Computed values

[PET-OMat-S (machine-learned potential)] Cd5Se4Te (I-4): E_form = -0.6 eV/atom
[vdW-DF-C09] WPtNi₂(100) (I4̄m2), 3.6 Å film: work function Φ = 4.9 eV
[HSE06] Pb6S2SeTe3 (C2/m), (010) surface, 13.2 Å film: theoretical minimum direct band gap = 1.545 eV
[r2SCAN] Ca₄Pd₂N (I4/mmm): a = 4.713 Å, c lattice constant = 14.69 Å
[PBEsol] TiPo (P6₃/mmc): D(E) averaged from about 0.4 eV below to about 0.4 eV above EF = 0.858 states/eV per atom
[rev-vdW-DF2] TlAg3Al2F10 (Pmm2): E_form = -2.3 eV/atom
[r²SCAN+SOC] Be₂Cd₂Zn₃S₇ (Cm), substitutional Al impurity at the Zn site (site 3 of 3), 1 in 6: theoretical widest band gap in the vicinity of the Fermi level = 2.408 eV, theoretical energy gap between occupied and unoccupied states = 0.000 eV
[HSE06] RuNi4 (I4/m), (110) surface, 11.9 Å film: theoretical electronic band gap = 0.0 eV
[PET-OMat-S (machine-learned potential)] YMn₂Ge₂ (I4/mmm), neutral Ge vacancy, 25-atom cell, from the pure elements: E_f = 2.7 eV
[HSE06] Mg2SiO4 (Fd-3m), C substituting for O, 1 in 32: a = 8.093 Å, mean distance between the dopant and the closest atom = 1.815 Å, change in average atomic volume = 1.220 %
[r2SCAN] trivanadium tetrasulfide (C2/m) (remark: not the ground state): E_form = -1.2 eV/atom
[optB88-vdW] In₃AlAs₃Sb (Pmm2), neutral Sb vacancy, 32-atom cell: theoretical widest band gap in the vicinity of the Fermi level = 0.624 eV, theoretical energy gap between occupied and unoccupied states = 0.000 eV
[r2SCAN] V₄AlC₂P(112̄0) (P6̄m2), 4.4 Å film: γ_surf = 2.7 J/m^2
[r²SCAN+SOC] Ba2ScSnO6 (Fm-3m), neutral Ba vacancy, 30-atom cell, from the pure elements (remark: doubtful: it includes the strain energy of another functional's geometry): E_f = 10.5 eV
[PET-MAD-S 1.6 (machine-learned potential)] Y₃AuAl₃Ge₂ (P6̄2m): VRH shear modulus G = 45.64 GPa, aggregate Young's modulus Y (VRH) = 115.9 GPa, elastic stiffness constant C11 = 123.4 GPa, elastic stiffness constant C12 = 63.43 GPa, elastic stiffness constant C13 = 50.91 GPa, elastic stiffness constant C33 = 182.7 GPa
[vdW-DF-cx] AuAl(110) (P4/nmm), 10.0 Å film: D(E) averaged from about 0.2 eV below to about 0.2 eV above EF = 0.241 states/eV per atom
[optB88-vdW] Hg₅ZnSeTe₅ (P1), neutral Zn self-interstitial, 36-atom cell, from the pure elements (remark: doubtful: it includes the strain energy of another functional's geometry): E_f = 1.8 eV
[r²SCAN-L] Mg₃HfTi₂Pd₆ (Cmmm): D(E) averaged from about 0.4 eV below to about 0.4 eV above EF = 0.842 states/eV per atom
[PBEsol] ScHfN₂ (R3̄m), neutral Hf-on-Sc antisite, 28-atom cell (remark: doubtful): D(E) averaged from about 0.4 eV below to about 0.4 eV above EF = 0.216 states/eV per atom
[PBEsol] tetraberyllium boride (P4/nmm), neutral B vacancy, 40-atom cell, B-rich: E_f = 2.2 eV
[r2SCAN] Sr₂AuAl (R3m): average volume per atom = 36 Å³ per atom
[r²SCAN+SOC] Nb₃Mo₁₃ (Amm2), neutral C at an interstitial site, 32-atom cell: D(E) averaged from about 0.4 eV below to about 0.4 eV above EF = 0.547 states/eV per atom
[PBEsol] cubic lanthanum oxide (Ia3̄), substitutional Nb impurity at the La site (site 1 of 2), 1 in 16 (remark: doubtful: the cell isn't fully relaxed): total spin magnetic moment of the cell = 1.036 μ_B, maximum spin magnetic moment on a single atom = 0.455 μ_B
[HSE06] MgIn2P2 (P63/mmc), (10-10) surface, 10.2 Å film: theoretical electronic band gap = 0.0 eV
[HISS] SnBiSbTe₄ (P2/m): electron band mass = 0.14 m_0
[r2SCAN] TiCoAl(101̄0) (P6̄2m), 8.0 Å film: net spin moment = 0.1 μB/atom
[r²SCAN+D3(BJ)] ScHf3N4 (Pm-3m), neutral N vacancy (next to 4 Hf and 2 Sc), 32-atom cell, from the pure elements: E_f = 4.4 eV
[r2SCAN] MnFe₂Ni₃(100) (C2/m), 7.4 Å film: average nearest-neighbor distance ⟨dNN⟩ = 2.381 Å, film thickness measured between the outermost atomic centers = 6.286 Å, shortest nearest-neighbor distance = 2.291 Å
[LAK] Mg₂ZrO₄ (C2/m), neutral Mg vacancy, 42-atom cell: theoretical widest band gap in the vicinity of the Fermi level = 3.506 eV, theoretical energy gap between occupied and unoccupied states = 0.821 eV
[r²SCAN+D3(BJ)] In4GaAs2Sb3 (Imm2): theoretical electronic band gap = 0.0 eV
[BLYP] La₂Lu₂Co₂Sn₅ (Cm): D(E) averaged from about 0.4 eV below to about 0.4 eV above EF = 0.700 states/eV per atom
[PET-OMAD-S (machine-learned potential)] RbKCaH₄ (I4mm): elastic stiffness constant C44 = 13.77 GPa, νH = 0.189, speed of sound (longitudinal, polycrystalline) = 4.416 km s⁻¹, polycrystalline shear wave velocity = 2.736 km s⁻¹, ΘD (elastic) = 331.8 K